Calculations on a beryllium-on-titanium substitution in TiB2 (titanium diboride) [No. 191] with PBEsol on r2SCAN geometries (remark: not checked against measurements; may not be converged with the cell's size) yield a heat of solution of beryllium (references: bulk Be and bulk Ti) of 4.43 eV. With GGA-PBEsol, we obtain for the band of the antisymmetric Si-C stretch of CH3 bonded to Si (mixed with the skeletal bend at Si bonded to two C, Cl and O; one mode per cell) at the reacting site after the step O-H* + SiMe3Cl → O-SiMe2Cl* + CH4 on amorphous SiO2 slab bearing 4.1 OH per square nanometer of surface (cell covering 1.5 square nanometres) (remark: not checked against measurements; one small patch, and a learned potential made the glass; the product may have lower forms; rough, from few k-points) an infrared band strength per cell, summed over the two in-plane axes of 140 km/mol. Calculations on a Zn atom (bonded to 4 O; 3.67 Å from the defect) at interstitial H (charge -1; as a hydroxyl; nearest metals Ga at 2.5 Å, Zn at 2.6 Å, Zn at 2.7 Å, Ga at 2.7 Å and Ga at 3.6 Å) in amorphous gallium-zinc oxide (1:1 Ga:Zn) with HSE06 on r2SCAN geometries (remark: such values missed their lab check; a learned potential made the glass; metals trap two of the electrons; includes a lasting rearrangement of the glass) yield a ⁶⁷Zn C_Q of -14.6 MHz. Calculations on a surface In atom (bonded to 5 O; 1.3 Å below the adsorbate-free surface's top heavy atom) beside the adsorbed product of the step O-H* + ZrCp(NMe2)3 → O-Zr(C5H5)(NMe2)2* + HNMe2 on hydroxylated bixbyite In2O3(111) surface with 3.4 bridging OH groups per nm² (adsorption density 0.56 nm⁻²) with r2SCAN+rVV10 (remark: the product may have lower forms) yield a min. In-O bond distance of 2.13 Å and a maximum In–O bond length of 2.28 Å. With binary-encounter-Bethe (BEB) theory on G0W0 levels//ωB97X-D3(BJ), we obtain for gaseous Ru(Me-amd)2(CO)2 (name: dicarbonylbis(N,N'-dimethylacetamidinato)ruthenium) (remark: not checked against measurements) a total ionization cross section at an incident electron energy of 8 eV of 0.295 Å², a total ionization cross section at an incident electron energy of 10 eV of 1.71 Å², a total ionization cross section at an incident electron energy of 12 eV of 3.87 Å², a total ionization cross section at an incident electron energy of 15 eV of 7.87 Å², a total ionization cross section at an incident electron energy of 20 eV of 17.4 Å² and a total ionization cross section at an incident electron energy of 30 eV of 31.2 Å². Calculations on Zn on Ga's site next to Zn on Ga's site in wurtzite GaN [P63mc] (charge -1, spin 1/2, about Cs symmetry, nucleus: Zn with 4 N at 1.99 to 2.06 Å, part of the defect, 2.06 Å from the atom with the most spin, mean of 2 alike) with HSE06 hybrid DFT (remark: the isotropic part lacks core polarization) yield a principal component of A(⁶⁷Zn) with the smallest absolute value of -24.9 MHz, a principal component of A(⁶⁷Zn) with the second-largest absolute value of -39.7 MHz and a zinc-67 hyperfine interaction along the principal axis of strongest coupling of -47.5 MHz. With r2SCAN+rVV10, we obtain for one Ar atom in amorphous Ta3N5 (at one cell's bottleneck, in a ring of 5 Ta and 5 N atoms, centred 1.68 Å from the nearest atom of the undisturbed glass, closest contact Ar to N 2.50 Å) (remark: a learned potential made the glass; bonds of the glass change; a lower path may be missing) a hop length of 2.5 Å, a greatest start-to-end displacement of an atom of the glass matrix in the activated hop of 0.6 Å, a diffusion barrier of that individual hop from its less stable site, with coarser settings of 0.49 eV and an E_m of that single hop from its lower-energy site (coarser settings) of 0.66 eV. Calculations on an O atom (bonded to 3 Ga at 1.84 to 1.91 Å) in amorphous In-Ga-Zn-O (In:Ga:Zn = 1:4:1) (melt-quench model no. 5, without defects) with r2SCAN with semicore states (remark: such values missed their lab check; a learned potential made the glass) yield a nuclear quadrupole coupling constant C_Q of ¹⁷O of 6.13 MHz. Calculations on the band of the N-H stretch of weakly hydrogen-bonded NH2 bonded to Hf and Si (the higher in wavenumber of 2 such; one mode per cell) at the reacting site after the step N-H* + HfBr4 → N-HfBr3* + HBr on (0001) face of beta-Si3N4 carrying 6.0 NH2 sites and 6.0 NH sites per nm² (cell covering 1.5 square nanometres) with r2SCAN+rVV10 (remark: the product may have lower forms) yield a mean bond length ⟨r⟩ of the stretching bonds of 1.015 Å, a Cartesian interatomic force constant along the bond of 40.2 eV/Å² and a H···N hydrogen bond distance of 2.26 Å. With RPBE on r2SCAN geometries, we obtain for vacancy-assisted rhodium migration in CoSi2 (cobalt disilicide) [No. 225] (Rh substituting for Si together with an Si vacancy as the initial state, whose lowest-energy solute-vacancy complex places Rh on an Co site) (remark: the same calculation in r2SCAN missed its lab check; an upper bound; a lower path may be missing) an activation energy of diffusion at a fixed vacancy concentration of 1.21 eV. With r2SCAN ΔSCF on r2SCAN+rVV10 geometries, we obtain for an O atom (bonded to H and O, and to Al of the surface) of intact adsorbed H2O2 on a-Al2O3 (7.2 F/nm²) (adsorption density 0.90 nm⁻²) (remark: its lab check passed, but had no case like this; one small patch, and a learned potential made the glass; the surface is metastable, as it has a lower form; a bond of the surface opens) a ΔBE_initial(O 1s) vs. substrate peak of 3.38 eV. With r2SCAN meta-GGA, we obtain for Li interstitial in a-Ru50Ti50 (largest interstitial voids as initial sites, relaxed, arithmetic mean over sites) (remark: not checked against measurements; a learned potential made the glass; some hops don't start from their lowest state) a solution energy at the easiest hop's saddle against bulk Li of 1.40 eV. With r2SCAN meta-GGA, we obtain for a Si dangling bond (backed by two Si and one O) with added S near the interface of HfO2 on Si(001) (0.5 Å into the Si from interface 1, the upper (001) face of Si against HfO2) (remark: one site in one model; one charge is only metastable; a lower structure may be missing; the passivant also bonds to other atoms; the same calculation in HSE06 missed its lab check) a thermodynamic transition level ε(0/-1) relative to the Si valence band maximum of -0.02 eV. With r2SCAN with semicore states, we obtain for a Ga atom (bonded to 5 O at 1.85 to 2.17 Å) in amorphous In-Ga oxide (In:Ga = 3:1) (defect-free, quenched sample 8) (remark: such values missed their lab check; a learned potential made the glass; the sign means little, as η is near 1) a ⁷¹Ga quadrupolar coupling constant C_Q of 15.2 MHz. With ωB97M-V//ωB97X-D3(BJ), we obtain for the initial complex formed between NiClF and HF in the gas phase before protolytic cleavage to NiF2 and HCl (triplet state) (remark: not checked against measurements) an enthalpy change from the free reactants at 298 K of -55.2 kJ/mol. Calculations on an O atom (bonded to 2 Ga and 1 Zn; 3.82 Å from the defect) at interstitial H (charge +1; as a hydroxyl; nearest metals Ga at 2.4 Å, Zn at 2.5 Å, Zn at 2.6 Å, Ga at 2.7 Å and Ga at 3.0 Å) in amorphous gallium-zinc oxide (2:1 Ga:Zn) with r2SCAN meta-GGA (remark: such values missed their lab check; a learned potential made the glass; includes a lasting rearrangement of the glass) yield a nuclear quadrupole coupling constant C_Q of ¹⁷O of 4.86 MHz and a η_Q of 0.50.